When rock-salt NpSb is calculated with HISS, the calculated band gap is 0.00 eV. When rhombohedral Ti3Ni4 [R-3] is calculated with HSE06, the density of states within about 0.4 eV of the Fermi level is 0.504 states/eV per atom. When monoclinic SbAlTe3 [P2_1/m] is calculated with PBEsol, the formation energy is -0.14 eV/atom. When Sn substituting for Al in Al2B5N7 [C2] (1 in 6) is calculated with PET-OMat-S (machine-learned potential), the substitution energy is 5.56 eV. We ran r²SCAN+D3(BJ)-ATM on a (100)-oriented monoclinic Ti6CN2O3 surface [C2/m] (d_slab = 19.1 Å) and found that its surface energy is 1.77 J/m2. We ran r2SCAN on rhombohedral InSnBr3 [R-3] and found that its hole mass (harmonic mean over directions) is 0.580 m_e. When cubic Sr6ZrO8 [Fm-3m] is calculated with HSE06, the formation energy is -3.01 eV/atom. We ran rev-vdW-DF2 on a (110)-oriented tetragonal CaNbRh2 surface [P4/mmm] (d_slab = 4.4 Å) (remark: doubtful: it includes the strain energy of another functional's geometry) and found that its surface energy is 1.43 J/m2. When orthorhombic Ba2La2Co4O11 [Pmmm] is calculated with r2SCAN, the density of states within about 0.4 eV of the Fermi level is 0.400 states/eV per atom, the spin polarisation near the Fermi level is -51.14 % and the largest spin moment on one atom is 2.400 μB. When a (100)-oriented tetragonal MgAc2O4 surface [I4/mmm] (d_slab = 7.9 Å) is calculated with HISS (remark: doubtful: it includes the strain energy of another functional's geometry), the surface energy is 1.10 J/m2. When triclinic Sc6Al2PO11 [P1] (middle impurity pair) is calculated with r²SCAN+rVV10 (remark: doubtful: it includes the strain energy of another functional's geometry), the interaction energy of the pair (negative for attraction) is -3.192 eV. When a neutral Ge vacancy in tetragonal Ni9Al2Ge [P4/mmm] (supercell size: 48 atoms) is calculated with r2SCAN, the mean outward shift of the defect site's first shell of neighbours is -0.036 Å and the largest shift of a host atom is 0.040 Å. We ran HISS+SOC on a (11-20)-oriented rhombohedral RaSnF6 surface [R-3] (d_slab = 7.6 Å) and found that its ionization energy is 11.79 eV. We ran rev-vdW-DF2 on monoclinic Bi4SeS3Cl4 [Pm] and found that its mean electron effective mass is 0.44 m_e. We ran HISS+SOC on a (100)-oriented tetragonal CaRu2C2 surface [I4/mmm] (d_slab = 7.5 Å) and found that its calculated band gap is 0.00 eV. We ran PET-OMAD-S (machine-learned potential) on monoclinic W3Si5Ge [C2] and found that its volume is 13.6 Å³/atom.